Q: What does transition-state theory on optB88-vdW//r2SCAN+rVV10 give for the reaction [C4H7O]* + Mo(PhEt)2 → [C4H7O]Mo(PhEt)* + PhEt (Mo(PhEt)2 = bis(ethylbenzene)molybdenum) at a full inhibitor layer of butanal (bound by butanal → C4H7O* + ½ H2; 5.9 per nm²), less one molecule per cell, on bare Mo(110) surface (1.54 nm² cell, gas at 10 Pa) (remark: not checked against measurements; from a constrained structure, not a true saddle; the true top may be higher; with estimated vibrations)?
A: The log10 of the rate constant from the adsorbed state in s⁻¹ at 250 °C is -14.6.

Task: estimate the DFT (r2SCAN) result for an N dangling bond (backed by two Si) near the interface of Si3N4 on the polar faces of GaN (2.4 Å into the amorphous Si3N4 from interface 2, the N face, (000-1), of GaN against Si3N4, total charge 0, reaction: N• + H2 → N-H + H) (remark: one path at one site in one model; the released atom ends up bonded, not free; only H's modes are counted; not checked against measurements).
Answer: zero-point energy correction to the forward activation energy, with hydrogen -0.141 eV, ZPE correction to E_a,fwd with D in place of H -0.100 eV, ZPE correction to the reverse activation energy (H) -0.352 eV, zero-point energy correction to the reverse barrier for deuterium -0.249 eV, zero-point energy of the products minus that of the reactants, with hydrogen 0.211 eV and zero-point energy contribution to ΔE of reaction, with deuterium 0.149 eV

Q: What does RPBE-D3//r2SCAN+rVV10 give for H2 adsorbed on fluorinated monoclinic HfO2(-111), with 18.3 F per nm² (coverage 0.76 per nm², intact) (remark: not checked against measurements; the surface is metastable, as it has a lower form)?
A: The adsorption energy, defined as E(adsorbate/surface) − E(surface) − E(free adsorbate) is -0.08 eV.

Task: estimate the HSE06 on r2SCAN geometries result for an O atom (bonded to 1 In and 2 Zn; to 1 In and 3 Zn without the defect; 3.87 Å from the defect) at interstitial H (charge +1; as a hydroxyl; nearest metals Ga at 2.3 Å, Zn at 2.5 Å, In at 2.5 Å, Ga at 2.6 Å and Zn at 2.9 Å) in a-In–Ga–Zn–O with cation ratio In:Ga:Zn = 2:1:2 (remark: such values missed their lab check; a learned potential made the glass; the sign means little, as η is near 1).
Answer: oxygen-17 quadrupolar coupling C_Q 4.90 MHz

Q: What does ωB97M(2)//PBE0-D3(BJ) give for gaseous CrCp2 (remark: a ground state's spin is unsure)?
A: The energy of the quintet relative to the triplet is 75.4 kJ/mol and the energy of the BS singlet above the triplet is 36.8 kJ/mol.

Q: What does rev-vdW-DF2 give for As replacing one Si atom at a depth of 3.1 Å in Ni-terminated δ-Ni2Si(100) (axes b < a < c) (remark: this method missed its lab check on pure metals; run without spin, though it may be magnetic)?
A: The energy change on moving the impurity to this site from an equivalent site 3.5 Å below the surface is -0.04 eV.

Task: estimate the DFT (PBEsol) result for the band of the bend of SiH bonded to three Si (2 modes per cell) at the reacting site after the step Si-H* + HfBr4 → Si-HfBr3* + HBr on Si(100)-(2×1), with one H on each dimer atom (1.2 nm² cell) (remark: the product may have lower forms).
Answer: harmonic vibrational frequency (intensity-weighted average) 581 cm⁻¹

Task: estimate the r2SCAN+rVV10//rev-vdW-DF2 result for the reaction Ti(N(CH3)2)2Cp(NH)* → Ti(N(CH3)2)2(Cp)* + NH* on N/Ti-terminated TiN(100) (remark: this method puts whole depositions too far uphill).
Answer: reaction energy relative to isolated adsorbed species, without coadsorbate interactions 0.84 eV

Task: estimate the DFT (r2SCAN) result for an interstitial Mg atom in amorphous hydrogenated silicon carbonitride, a-SiCN:H, containing 39 at.% H (Fermi level at mid-gap) (remark: not checked against measurements; the glass is a bond-switching model; no lower charge was tried).
Answer: preferred charge state 0.00 e

Task: estimate the r2SCAN-D4//ωB97X-D3(BJ) result for gaseous Ti(SiH3)Cl3 (name: trichloro(silyl)titanium) (remark: not checked against measurements).
Answer: vertical ionization energy 9.38 eV, adiabatic ionization potential with rearrangement of the cation 7.98 eV, vertical electron affinity 1.83 eV, AEA 2.43 eV and negative-ion vertical detachment energy 2.72 eV

Q: What does PBE0-D3(BJ)//ωB97X-D3(BJ) give for the gas-phase dissociation Te(CF3) → Te + CF3 (remark: not checked against measurements)?
A: The dissociation energy at 0 K is 2.11 eV.

Task: estimate the PBEsol ΔSCF on r2SCAN geometries result for O_i-H_i in monoclinic indium gallium zinc oxide in P2/m, no. 10 (Ga and Zn ordered in rows, charge -1, atom: O with 1 H at 0.96 Å, 1 Ga at 1.92 Å, 2 Zn at 1.93 to 1.94 Å and 3 O at 2.35 to 2.40 Å, part of the defect) (remark: such values missed their lab check).
Answer: O 1s core-level binding energy shift relative to the average over O sites in the perfect crystal 0.22 eV

Task: estimate the HSE06 on r2SCAN geometries result for an O atom (bonded to 3 Ga; 3.11 Å from the defect) at an O vacancy holding two H (charge +2; as one H on metal and a hydroxyl; the missing O was bonded to 3 Ga; nearest metals Ga at 1.8 Å, Ga at 1.9 Å, Ga at 2.4 Å, Ga at 3.1 Å and Ga at 3.5 Å) in amorphous Ga2O3 (remark: such values missed their lab check; a learned potential made the glass).
Answer: oxygen-17 quadrupolar coupling C_Q 6.53 MHz

Task: estimate the LAK result for LuOs2 in P63/mmc (r2SCAN structure).
Answer: average Fermi velocity 3.49 ×10⁵ m/s

Q: What does DD-RSH-CAM give for Cu_Zn in wurtzite zinc monoxide (remark: this method missed its lab check on levels)?
A: The zero-phonon energy for electron capture at a centre of charge +1 is 3.36 eV, the Franck-Condon shift d_FC for capture of an electron by a center of charge +1 is 0.85 eV, the mean phonon energy ħω for electron capture at q = +1 is 66 meV, the lower bound on the electron–phonon coupling strength (Huang–Rhys S) for electron capture at defect charge +1 is 13.0, the classical electron capture barrier for charge state +1 is 1.85 eV and the vertical emission energy for radiative electron capture by the +1 state is 2.51 eV.

Q: What does r2SCAN+rVV10 give for CO2 on O-precovered W(110) (half monolayer, threefold hollows, 2×1 periodicity) (coverage 0.88 per nm², intact) (remark: a lower site may have been missed)?
A: The E_def,surf is 0.25 eV, the deformation energy of the adsorbate is 4.55 eV, the interaction term of the adsorption energy, with adsorbate and surface in their deformed geometries is -5.50 eV, the nonlocal dispersion component of E_ads is -0.29 eV, the ΔZPVE upon adsorption is -0.02 eV and the highest harmonic ν̃ of the adsorbate is 1795 cm⁻¹.

Task: estimate the r2SCAN-D4//ωB97X-D3(BJ) result for gaseous AlHCl2 (name: dichlorohydridoaluminium).
Answer: adiabatic ionization energy 10.87 eV

Task: estimate the DFT (r2SCAN) result for O at the Mo(001)/TiN(001) coincidence interface (most stable interstitial site, one solute atom per 0.79 nm², matched at 8:9 surface cells, rotated by 45°, TiN strained by -0.7% and -0.7%) (remark: not checked against measurements; an idealized interface, with no sites tried inside the TiN).
Answer: segregation energy with respect to the interstitial solute in bulk Mo (negative if bound) -2.49 eV

Q: What does PBEsol on HSE06 geometries give for C_O-B_Si in α-quartz silicon(IV) oxide in P3221, no. 154 (charge 0, spin 1/2, about C1 symmetry, nucleus: O with 2 Si at 1.61 to 1.62 Å, 2.79 Å from the atom with the most spin)?
A: The isotropic ¹⁷O HFCC is -5.29 MHz, the ¹⁷O axial hyperfine parameter b with A∥ = a + 2b is -2.93 MHz, the electric quadrupole interaction constant eQV_zz/h of O-17 is -4.44 MHz and the Voronoi atomic spin population ρ is 0.018 electrons.

Task: estimate the B2GP-PLYP-D3(BJ)//ωB97X-D3(BJ) result for gaseous Al(NEt2) (name: (diethylamido)aluminium).
Answer: vertical ionization energy 7.74 eV

Task: estimate the hybrid DFT (HSE06) result for N_i in α-gallium mononitride (charge +2, spin 1/2, about C1 symmetry, nucleus: Ga with 4 N at 1.92 to 1.95 Å, 5.38 Å from the atom with the most spin) (remark: the isotropic part lacks core polarization).
Answer: isotropic hf interaction constant a of ⁶⁹Ga 8.45 MHz and b(⁶⁹Ga) (axial hf term, A∥ = a + 2b) 1.20 MHz

Task: estimate the ωB97M-V//ωB97X-D3(BJ) result for the gas-phase dissociative ionization e⁻ + FeCp(SiH3)(CO)2 → FeCp(SiH3)(CO) + CO⁺ + 2 e⁻ (remark: not checked against measurements; the double hybrid and the other functionals disagree).
Answer: thermochemical threshold E_th(0 K) 15.85 eV

Q: What does ωB97M-V/SMD//B3LYP-D4 with no outer waters give for aqueous [Mg(HPO4)(H2O)5] (octahedral, singlet, ligand bound by 1 phosphoryl O, protonated at phosphoryl O; ligand, in any protonation state: phosphate)?
A: The HOMO eigenvalue is -9.587 eV, the orbital energy of the possibly diffuse LUMO is 0.489 eV, the solvation energy from a continuum solvent model is -345.0 kJ/mol and the magnitude of the dipole moment is 26.39 D.

Task: estimate the RPBE on rescaled r2SCAN geometries result for F trapped at a vacancy of Nb in NbAl3 in I4/mmm (F next to 2 Al, including the vacancy's formation, F taken from F2 gas, removed Nb referred to the pure element) (remark: not checked against measurements).
Answer: energy of solution ΔE_sol (ZPE not included) -0.22 eV and dissolution energy with r2SCAN zero-point correction -0.20 eV